{"compound": "cleavage of the Ge-H bond of Ge(GeH3)3-H (a cluster model of germanium) by OH⁻ with N(CH3)4⁺ in aqueous solution", "system": "alternative to the most favorable pathway found, direct with no intermediate adduct, 3 additional explicit H₂O, 1 M preformed etchant complex", "method": "r²SCAN-D4/SMD//B3LYP-D4", "remark": "this method missed its lab check; ωB97M-V's barriers for Ge and SiGe are far above those from measured etch rates", "Gibbs free energy of activation ΔG‡ at 25 °C for the greatest climb from the reactants or any previously reached minimum [kJ/mol]": 112.3}
{"compound": "oxidation of the Si–Si bond in the silicon cluster model SiH2(SiH3)-SiH3 by HO2⁻ in aqueous solution", "system": "1 further explicit water, etchant at 1 mol/L, an alternative to the lowest path found, multistep oxidation", "method": "ωB97M-V/SMD//B3LYP-D4", "remark": "this method missed its lab check; with so few waters the barrier may be far off", "Gibbs free energy of activation ΔG‡ at 25 °C for the greatest climb from the reactants or any previously reached minimum [kJ/mol]": 46.3}
{"compound": "aqueous reaction of OH⁻ and N(CH3)4⁺ with Si(NHSiH3)(OH)2-NHSiH3 (a model cluster for Si3N4) that breaks the Si–N bond", "system": "3 extra explicit H2O, [preassociated etchant] = 1 M, associative mechanism", "method": "ωB97M-V/C-PCM//B3LYP-D4", "remark": "this method missed its lab check; ωB97M-V's Si-N barriers are far below those from measured etch rates", "Gibbs free energy of activation ΔG‡ at 25 °C for the greatest climb from the reactants or any previously reached minimum [kJ/mol]": 58.9, "log10 k (Eyring, per bond, k in s⁻¹, 25 °C, 1 M preassociated etchant)": 2.5}
{"compound": "aqueous acid attack by H3O⁺ on cluster-modeled InN (In(OH)2(H2O)-NHIn(OH)2(H2O)) with hydrolytic In-N bond rupture", "system": "microsolvated by 3 additional H2O, c(etchant) = 1 mol/L, bond hydrolysis", "method": "ωB97M-V/SMD//B3LYP-D4", "remark": "this method missed its lab check; the metal has fewer neighbors than in many solids, so may react far more easily than its film; the metal may hold too few waters; ωB97M-V's barriers on metals are below measured ones; forms with a further bridge, which can be much lower, were left out", "Gibbs free energy of activation ΔG‡ at 25 °C for the greatest climb from the reactants or any previously reached minimum [kJ/mol]": 78.3, "per-bond log10 TST rate (rate in s⁻¹) for 1 M etchant at T = 25 °C": -0.9}
{"compound": "Sn–O bond-breaking step in the wet etching of SnO2 (modeled by the Sn(OH)3-OSn(OH)3 cluster) by CH3COOH(aq)", "system": "pathway with the entering group first bound to the metal, at 1 M etchant with 3 more explicit waters", "method": "ωB97M-V/SMD//B3LYP-D4", "remark": "this method missed its lab check; the metal has fewer neighbors than in many solids, so may react far more easily than its film; the metal may hold too few waters; ωB97M-V's barriers on metals are below measured ones; forms with a further bridge, which can be much lower, were left out", "Δ‡G at 25 °C (greatest increase from the reactants or any preceding local minimum, counting those off the path) [kJ/mol]": 47.9}
{"compound": "hydrolysis of the Ge–Si bond in the SiGe cluster model Ge(SiH3)(OH)F-SiH3 by H2O in aqueous solution", "system": "in pure water, 3 extra waters treated explicitly, direct reaction without adduct formation, not the most favorable pathway found", "method": "PBE0-D3(BJ)/SMD//B3LYP-D4", "remark": "this method missed its lab check; ωB97M-V's barriers for Ge and SiGe are far above those from measured etch rates", "Gibbs free energy of activation ΔG‡ at 25 °C for the greatest climb from the reactants or any previously reached minimum [kJ/mol]": 149.8}
{"compound": "Si–N bond cleavage by aqueous OH⁻ in the silicon nitride cluster model Si(NH2)3-NH2", "system": "1 extra explicit H2O, 1 M etchant, associative mechanism", "method": "LC-ωPBE-D3(BJ)/SMD//B3LYP-D4", "remark": "this method missed its lab check; with so few waters the barrier may be far off; ωB97M-V's Si-N barriers are far below those from measured etch rates", "Gibbs free energy of activation ΔG‡ at 25 °C for the greatest climb from the reactants or any previously reached minimum [kJ/mol]": 70.2, "per-bond log10 TST rate (rate in s⁻¹) for 1 M etchant at T = 25 °C": 0.5}
{"compound": "Sn–O bond-breaking reaction of HF with the Sn(CH3)(OH)2-OSn(OH)2CH3 cluster (Sn-oxo photoresist model) in water", "system": "3 additional explicit waters, etchant concentration 1 mol L⁻¹, via initial coordination of the entering ligand to the metal, not the lowest route located", "method": "ωB97M-V/SMD//B3LYP-D4", "remark": "this method missed its lab check; the metal has fewer neighbors than in many solids, so may react far more easily than its film; the metal may hold too few waters; ωB97M-V's barriers on metals are below measured ones; forms with a further bridge, which can be much lower, were left out", "Gibbs free energy of activation ΔG‡ at 25 °C for the greatest climb from the reactants or any previously reached minimum [kJ/mol]": 37.7}